Simulation summary

Within LAK, GaAlAsSb in P3m1 (+5.4% shear strain between [1-100] and [0001]) is found to have a strain energy per atom of 7.862 meV atom⁻¹ and a shear stress τ of 1.662 GPa.
Within SevenNet-l3i5 (machine-learned potential), a freestanding sheet of MnI2 (ε_xx = +2%, other strain components zero, x ∥ shortest lattice vector) is found to have a strain energy per atom of 1.506 meV atom⁻¹ and a uniaxial stress as force per unit width (positive for tension) of 0.471 N/m.
Within LDA, 1T-HfS2 (under biaxial strain of -1% in the (0001) plane) is found to have a strain energy per atom of 2.531 meV atom⁻¹ and an average in-plane stress (tensile positive) of -1.859 GPa.
Within Tersoff (force field), orthorhombic Ge4Si in Imma, No. 74 (under biaxial strain of -1% in the (010) plane) is found to have a strain energy per atom of 2.581 meV atom⁻¹ and an average in-plane stress (tensile positive) of -1.903 GPa.
Within PET-MAD-S 1.6 (machine-learned potential), trigonal CaTiMoO6 in P312, No. 149 (+1% axial strain in the [0001] direction) is found to have a strain energy per atom of 0.354 meV atom⁻¹ and a σ (uniaxial, tension positive) of 0.882 GPa.
Within PET-OMat-S (machine-learned potential), InOF in Fddd (+0.75% biaxial strain in the (010) plane) is found to have a strain energy per atom of 0.809 meV atom⁻¹ and an average in-plane stress (tensile positive) of 1.314 GPa.
rhombohedral BaTiO3 in R3m, No. 160 (under biaxial strain of -0.8% in the (0001) plane) was studied in optB86b-vdW+U (remark: doubtful), where its strain energy per atom equals 2.307 meV atom⁻¹ and its average in-plane stress (tensile positive) equals -3.219 GPa.
Within PET-OMAD-S (machine-learned potential), trigonal InGaN2 in P3m1, No. 156 (under biaxial strain of +1.5% in the (0001) plane) is found to have a strain energy per atom of 5.291 meV atom⁻¹ and an average in-plane stress (tensile positive) of 4.082 GPa.
demicheleite-(Cl) (BiSCl) (-4.5% axial strain in the [010] direction) was studied in CHGNet 0.3.0+D3(BJ) (machine-learned potential) (remark: doubtful: it relaxed to a cell whose proportions differ from the given one's by over 8%), where its strain energy per atom equals 3.564 meV atom⁻¹ and its σ (uniaxial, tension positive) equals -1.120 GPa.
Within PET-OMAD-S (machine-learned potential), rhombohedral W2Si3C5 in R3m, No. 160 (+2% [0001] uniaxial strain, lateral dimensions fixed) is found to have a strain energy per atom of 6.667 meV atom⁻¹ and a σ (uniaxial, tension positive) of 9.374 GPa.
CoZnO2 in Cm (-1.5% biaxial strain in the (001) plane) was studied in rigid-ion Morse (force field), where its strain energy per atom equals 4.036 meV atom⁻¹ and its average in-plane stress (tensile positive) equals -3.699 GPa.
monoclinic YSc2N3 in C2/m, No. 12 ((001)-plane biaxial strain: +1.5%, cell clamped out of plane) was studied in r2SCAN, where its strain energy per atom equals 8.289 meV atom⁻¹ and its average in-plane stress (tensile positive) equals 6.867 GPa.
orthorhombic Hf4Sn2SiGeO16 in Pmmm, No. 47 (-1% axial strain in the [010] direction) was studied in PET-OMat-S (machine-learned potential), where its strain energy per atom equals 1.185 meV atom⁻¹ and its σ (uniaxial, tension positive) equals -3.208 GPa.
Within MACE-MPA-0 (machine-learned potential), cubic GaAl3N4 in P-43m, No. 215 (under biaxial strain of -2% in the (001) plane) is found to have a strain energy per atom of 7.774 meV atom⁻¹ and an average in-plane stress (tensile positive) of -5.865 GPa.
α-quartz SiO2 (under biaxial strain of -2% in the (0001) plane) was studied in non-SCC DFTB (tight binding), where its strain energy per atom equals 2.451 meV atom⁻¹ and its average in-plane stress (tensile positive) equals -1.667 GPa.
Cs2PtI6 in Fm-3m (+2.4% biaxial strain in the (111) plane, other dimensions held) was studied in LDA, where its strain energy per atom equals 6.630 meV atom⁻¹ and its average in-plane stress (tensile positive) equals 1.097 GPa.